We ran r²SCAN with a full core hole on an O atom (neighbours Ga at 1.83 Å (which has 4 O), Ga at 1.84 Å (4 O), Zn at 2.02 Å (4 O)) in amorphous oxide of Ga and Zn in the atomic ratio 2:1 (quenched structure 7, no defects, broadening of 1 eV, energy axis shifted so the ZnO peak matches experiment) (remark: not checked against measurements; a learned potential made the glass) and found that its maximum cross section σ_max of the sole O K-edge absorption peak is 1.23 Mb.

When the reaction Ge-Ge + H2 → Ge-H + H-Ge of one molecule with one Ge-Ge bond in a-GeSe (one site selected for a low-lying transition state, d(Ge–Ge) = 2.65 Å, attacked Ge with 2 Se and 2 Ge neighbors, leaving Ge with 2 Se and 2 Ge, ∠ at the latter = 92°, 114° and 116° from this bond) is calculated with r²SCAN+rVV10 (remark: barely checked against measurements; a learned potential made the glass; probably about 0.2 eV too low, to judge by coupled cluster on molecules), the reaction barrier measured from the free molecule and the empty glass is 1.21 eV and the ETS − E(lowest state of the molecule beside the bond) is 0.99 eV.

We ran PBEsol on rescaled r²SCAN geometries on He bound to the Si vacancy in Pd2Si (space group #189) (energetically preferred site on the Si sublattice) (remark: not checked against measurements) and found that its log₁₀(N_vac/N_host) for a trapped He fraction of 0.5 at T = 100 °C is -18.5, its log₁₀(N_vac/N_host) for a trapped He fraction of 0.5 at T = 400 °C is -10.7 and its log₁₀(N_vac/N_host) for a trapped He fraction of 0.5 at T = 800 °C is -7.1.

When an O atom (neighbours Zn at 1.94 Å (which has 4 O), Zn at 2.03 Å (4 O), Zn at 2.03 Å (4 O), Zn at 2.06 Å (3 O); 2.98 Å from the defect) at interstitial H (charge -1; as H on metal; nearest metals Zn at 1.7 Å, Zn at 1.8 Å, Zn at 2.3 Å, Zn at 2.4 Å and Zn at 2.7 Å) in amorphous Ga-Zn oxide (Ga:Zn = 1:1) is calculated with r²SCAN ΔSCF (remark: not checked against measurements; a learned potential made the glass; usually not the lowest form at this charge; includes a lasting rearrangement of the glass; without the cell's charged background, about 0.2 eV higher per unit of positive charge), the ΔEB(O 1s) with respect to the pristine-film O average is -0.50 eV.

We ran r²SCAN+rVV10 on a shorted capacitor of wurtzite AlN (0001) between V(111) electrodes (8 cation planes thick, bcc V strained to fit the film, abrupt single-domain model) (remark: not checked against measurements) and found that its minor principal strain imposed on the electrode to fit the film (positive in tension) is -2.6 % and its higher principal misfit strain in the electrode fitted to the film (+ tensile, − compressive) is -2.6 %.

We ran r²SCAN+rVV10 on the band of the bend of OH bonded to Si (mixed with the Si-O stretch of OH bonded to Si; motion of the slab's own bonds; the lower in wavenumber of 2 such; one mode per cell) at the reacting site after the step O-H* + Si(nPr)(OMe)3 → O-Si(OMe)3* + C3H8 on amorphous SiO2 with 4.1 OH per nm² (1.5 nm² cell) (remark: such values missed their lab check in r2SCAN+rVV10; one small patch, and a learned potential made the glass; the product may have lower forms) and found that its harmonic frequency is 1064 cm-1.

We ran a mean-field microkinetic model on r²SCAN+rVV10//rev-vdW-DF2 (worse than guessing on published processes) on thermal ALD of Co on Co(0001) from Co(Me-amd)2, then O2, then NH3 (doses: 10 Pa for 2 s then 100 Pa for 10 s then 100 Pa for 10 s, with 5 s purges, Me-amd: N,N'-dimethylacetamidinate) (remark: this model missed its lab check; the model has no sink for the precursor's carbon, so any that stays limits growth; no sign that the precursor is stable; the precursor may be bound too weakly, as this method favours another spin; saturation is unsure, as dense layers rebuild the surface) and found that its atomic layer deposition window, upper temperature (scanned 50–400 °C) is 400 °C.

When the first intermediate in the aqueous cleavage of the Si-O bond of SiF3-OGa(OH)2(H2O) (a cluster model of a silicate of Ga) by OH⁻ (3 further explicit waters, etchant at 1 mol/L, associative path; at this point: adduct) is calculated with ωB97M-V/SMD//B3LYP-D4, the bond order (Wiberg) of the Si–O linkage to the departing fragment is 0.82, the IAO partial charge of the central Si is 2.01 e and the charge of the departing O atom in the intrinsic atomic orbital basis is -1.03 e.